First-principles data

LiHgPO4 (space group P-42_1m), calculated at 300 K
functional: r2SCAN+rVV10
median mean free path (MFP) of heat-conducting phonons: 17 nm
median velocity of the phonons responsible for heat conduction: 2.2 km s⁻¹
median lifetime of heat-carrying phonons: 9.2 ps

monoclinic C<sub>8</sub>H<sub>10</sub>O<sub>8</sub>P<sub>2</sub>U (space group #14), temperature: 300 K
functional: r2SCAN+rVV10
median mean free path (MFP) of heat-conducting phonons: 14 nm
median velocity of the phonons responsible for heat conduction: 1.7 km s⁻¹
median lifetime of heat-carrying phonons: 6.7 ps

Mg3Fe2O7 (space group Cmc21), at 600 K
functional: r2SCAN+U
median mean free path (MFP) of heat-conducting phonons: 7.7 nm
median velocity of the phonons responsible for heat conduction: 3.8 km s⁻¹
median lifetime of heat-carrying phonons: 1.6 ps

monoclinic MgGe(PO<sub>4</sub>)<sub>2</sub> (space group #12), temperature: 600 K
functional: r2SCAN meta-GGA
median mean free path (MFP) of heat-conducting phonons: 11 nm
median velocity of the phonons responsible for heat conduction: 4.2 km s⁻¹
median lifetime of heat-carrying phonons: 2.4 ps

monoclinic Sr<sub>2</sub>GaGeN (space group #11), temperature: 300 K
functional: r2SCAN meta-GGA
median mean free path (MFP) of heat-conducting phonons: 31 nm
median velocity of the phonons responsible for heat conduction: 2.4 km s⁻¹
median lifetime of heat-carrying phonons: 12 ps

Ag2GaSbS4 (space group Pmn21), at 300 K
functional: r2SCAN meta-GGA
median mean free path (MFP) of heat-conducting phonons: 31 nm
median velocity of the phonons responsible for heat conduction: 1.6 km s⁻¹
median lifetime of heat-carrying phonons: 16 ps

orthorhombic Gd<sub>2</sub>CuO<sub>4</sub> (space group #64), temperature: 300 K
functional: r2SCAN meta-GGA
median mean free path (MFP) of heat-conducting phonons: 18 nm
median velocity of the phonons responsible for heat conduction: 2.8 km s⁻¹
median lifetime of heat-carrying phonons: 6.5 ps

orthorhombic AgNb<sub>3</sub>O<sub>8</sub> (space group #72), temperature: 300 K
functional: r2SCAN meta-GGA
median mean free path (MFP) of heat-conducting phonons: 1.8 nm
median velocity of the phonons responsible for heat conduction: 2.3 km s⁻¹
median lifetime of heat-carrying phonons: 0.78 ps

hexagonal La<sub>3</sub>AlVS<sub>7</sub> (space group #173), temperature: 300 K
functional: r2SCAN meta-GGA
median mean free path (MFP) of heat-conducting phonons: 52 nm
median velocity of the phonons responsible for heat conduction: 2.4 km s⁻¹
median lifetime of heat-carrying phonons: 15 ps

orthorhombic BiZn<sub>2</sub>O<sub>2</sub>(PO<sub>4</sub>) (space group #62), temperature: 300 K
functional: r2SCAN meta-GGA
median mean free path (MFP) of heat-conducting phonons: 22 nm
median velocity of the phonons responsible for heat conduction: 2.4 km s⁻¹
median lifetime of heat-carrying phonons: 9.5 ps

AlCrO3 (space group R-3), at 600 K
functional: r2SCAN+U
median mean free path (MFP) of heat-conducting phonons: 26 nm
median velocity of the phonons responsible for heat conduction: 5.2 km s⁻¹
median lifetime of heat-carrying phonons: 4.5 ps

rhombohedral Co<sub>2</sub>FeGeO<sub>6</sub> (space group #146), temperature: 600 K
functional: r2SCAN+U
median mean free path (MFP) of heat-conducting phonons: 30 nm
median velocity of the phonons responsible for heat conduction: 3.9 km s⁻¹
median lifetime of heat-carrying phonons: 6.0 ps